{"formula": "orthorhombic Mg3Pd7P2", "sg": "Cmmm, #65", "xc": "DFT (r2SCAN)", "mean Bader basin volume V_Bader of Mg [Å3]": 6.4, "mean Bader basin volume V_Bader of Pd [Å3]": 20.5, "mean Bader basin volume V_Bader of P [Å3]": 16.5}
{"formula": "rocksalt ScN", "sg": "Fm-3m, #225", "xc": "DFT (r2SCAN)", "mean Bader basin volume V_Bader of Sc [Å3]": 8.7, "mean Bader basin volume V_Bader of N [Å3]": 14.1}
{"formula": "monoclinic LaAg9Zn3", "sg": "C2/m, #12", "xc": "DFT (r2SCAN)", "mean Bader basin volume V_Bader of La [Å3]": 22.4, "mean Bader basin volume V_Bader of Ag [Å3]": 19.0, "mean Bader basin volume V_Bader of Zn [Å3]": 14.1}
{"formula": "orthorhombic AgSn", "sg": "Cmcm, #63", "xc": "DFT (r2SCAN)", "mean Bader basin volume V_Bader of Ag [Å3]": 20.1, "mean Bader basin volume V_Bader of Sn [Å3]": 24.2}